clean amorphous InGaZnO$_4$, intact adsorbed Zr(NMe2)4, coverage 0.86 × 10¹⁴ cm⁻² | r²SCAN on r²SCAN+rVV10 geometries (remark: one small patch, and a learned potential made the glass; partly dissociated, with a bond stretched by over 18%) | adsorbate-induced VL shift vs. the surface before adsorption -1.56 eV
Ge–Si bond oxidation in Ge(SiH$_3$)(OH)$_2$-SiH$_3$ (SiGe cluster model) by aqueous H$_2$O$_2$, stepwise oxidation mechanism, 3 additional explicit waters, etchant concentration 1 mol/L | B3LYP-D4/C-PCM (remark: this method missed its lab check; ωB97M-V's barriers for Ge and SiGe are far above those from measured etch rates) | increase in Gibbs energy at 25 °C across the pair of points setting the barrier in ωB97M-V 81.4 kJ mol⁻¹
an isolated pair of neutral Sn and Os atoms, lowest electronic state found | scalar-relativistic r²SCAN | ε$_{HOMO}$(R = 0.9 Å) -5.84 eV | ε$_{HOMO}$(R = 1 Å) -5.77 eV | ε$_{HOMO}$(R = 1.1 Å) -5.49 eV | ε$_{HOMO}$(R = 1.2 Å) -5.25 eV | ε$_{HOMO}$(R = 1.3 Å) -5.08 eV | ε$_{HOMO}$(R = 1.4 Å) -4.94 eV
dicobalt hexacarbonyl tert-butylacetylene adsorbed on Si(111), with one CH3 on each top Si atom, associative (non-dissociative) adsorption at 0.87 nm⁻² | rev-vdW-DF2//r²SCAN+rVV10 (remark: not checked against measurements) | adsorbate binding energy E$_b$ (more negative = stronger binding) -0.65 eV
low quartz (SiO$_2$), oxygen vacancy complexed with a substitutional zirconium impurity at the silicon site, charge +1, spin 1/2, about C1 symmetry, nucleus: Zr with 3 O at 1.89 Å, part of the defect, 3.03 Å from the atom with the most spin | DD-PBE0 on HSE06 geometries (remark: this charge is never the stable one; the isotropic part lacks core polarization) | anisotropic component (A∥ − A$_{iso}$)/2 of the ⁹¹Zr hyperfine tensor -24.3 MHz
gaseous PtO(OH)⁺, singlet, cation of: hydroxooxoplatinum | ωB97X-D3(BJ) | mode 1 harmonic frequency (6 modes sorted low to high) 58 cm^-1 | mode 2 harmonic frequency (6 modes sorted low to high) 575 cm^-1 | mode 3 harmonic frequency (6 modes sorted low to high) 603 cm^-1 | mode 4 harmonic frequency (6 modes sorted low to high) 930 cm^-1 | mode 5 harmonic frequency (6 modes sorted low to high) 1138 cm^-1 | mode 6 harmonic frequency (6 modes sorted low to high) 3708 cm^-1
Br⁻ formation from gaseous SiBrI$_3$ by electron-induced ion-pair dissociation, leaving SiI$_3$⁺ | r²SCAN-D4//ωB97X-D3(BJ) (remark: not checked against measurements) | thermodynamic threshold energy at 0 K 7.44 eV
HO$_2$⁻ oxidation of the germanium–hydrogen bond of GeH(GeH$_3$)F-H, a cluster representing germanium, in aqueous medium, stepwise oxidation mechanism, 3 additional explicit waters, etchant concentration 1 mol/L | PBE0-D3(BJ)/SMD//B3LYP-D4 (remark: this method missed its lab check) | ΔG of the reactant complex vs. separated reactants (25 °C) 23.8 kJ mol⁻¹ | Gibbs activation energy ΔG‡ of TS1 measured from the separate reactants (2 H transfers with formation of the Ge-O bond, 25 °C) 26.6 kJ mol⁻¹ | G$_{rel}$ of the intermediate (adduct, 25 °C, separated reactants as reference) -7.7 kJ mol⁻¹ | free energy of the second transition state (formation of the H-O bond with cleavage of the Ge-H and O-O bonds) with respect to the isolated reactants at 25 °C 92.5 kJ mol⁻¹ | relative Gibbs energy of the post-reaction complex (25 °C, separated reactants as zero) -378.0 kJ mol⁻¹
cation-deficient wurtzite Al$_{0.83}$Sc$_{0.17}$N with 4.17% of cation sites vacant to compensate O on 12.5% of anion sites, fully relaxed, single Al$_{38}$Sc$_8$N$_{42}$O$_6$ SQS, single domain | r2SCAN (remark: not checked against measurements) | e$_{33}$ 2.20 C m⁻² | e$_{31}$ -0.79 C m⁻² | e$_{15}$ -0.26 C m⁻² | piezoelectric modulus e$_{31}$,f of a laterally clamped film -1.84 C m⁻²
Pca2_1 ZrO$_2$:(Y,Ce) with 6.25% Y and 3.12% Ce on the cation sublattice and 1.56% charge-compensating V_O on the O sublattice, zero pressure, one Zr$_{29}$Y$_2$CeO$_{63}$ SQS | r2SCAN | unit-cell parameter a 5.300 angstrom | b-axis lattice parameter 5.100 angstrom | c-axis lattice constant 5.136 angstrom
HCHO adsorbed on bare W(110), coverage 0.88 per nm², intact | RPBE | d$_{min}$(O_ads-W_surf) 2.09 angstrom
Al(C$_2$H$_5$)$_2$Cl* → Al(C$_2$H$_5$)Cl* + C$_2$H$_5$* on Al/Co-terminated CoAl(110) | r²SCAN+rVV10//rev-vdW-DF2 (remark: the same calculation in rev-vdW-DF2 missed its lab check; the slab's lower magnetic state isn't used) | activation barrier relative to the adsorbed reactant 0.01 eV | transition-state energy referenced to the vapour-phase reactant -1.97 eV
SiICH3(ads) → SiCH3(ads) + I(ads) on TiSi(210) (Si termination, b < c < a setting) | RPBE//rev-vdW-DF2 (remark: the top lies below the separated reactants or products) | activation barrier relative to the adsorbed reactant 0.17 eV
α-Al$_2$O$_3$ (R$\bar{3}$c), interstitial nitrogen, charge +3, atom: Al with 6 O at 1.82 to 2.17 Å and 1 N at 2.19 Å, 2.2 Å from the defect | PBEsol ΔSCF on r²SCAN geometries (remark: such values missed their lab check, which had only other elements; metastable, as the same atoms form a lower defect) | Al 2p BE shift vs. pristine crystal 1.48 eV
4-layer MoSe$_2$ slab with the stacking sequence AbA BcB AbA BcB, sites labeled bottom to top, uppercase for anions, carriers induced equally by top and bottom gates, Fermi-Dirac occupations at 300 K, frozen geometry | LDA (remark: not checked against measurements) | proportion of carriers residing in layer 1 from the bottom for a total sheet electron density of 0.3×10¹³ cm⁻² 0.16 | proportion of carriers residing in layer 2 from the bottom for a total sheet electron density of 0.3×10¹³ cm⁻² 0.30 | proportion of carriers residing in layer 3 from the bottom for a total sheet electron density of 0.3×10¹³ cm⁻² 0.39 | proportion of carriers residing in layer 4 from the bottom for a total sheet electron density of 0.3×10¹³ cm⁻² 0.14 | proportion of carriers residing in layer 1 from the bottom for a total sheet electron density of 1×10¹³ cm⁻² 0.18 | proportion of carriers residing in layer 2 from the bottom for a total sheet electron density of 1×10¹³ cm⁻² 0.29
Ge(110) surface with all other surface sites capped by H, reaction GeH2(g) → GeH2* (addition to dangling bonds; the Ge atom bridges the two sites) at two bonded surface atoms (bare Ge and bare Ge), periodic surface cell, 1.36 nm² | HSE06-D3(BJ)//r²SCAN+rVV10 (remark: not checked against measurements) | reaction energy relative to the separated reactants -2.26 eV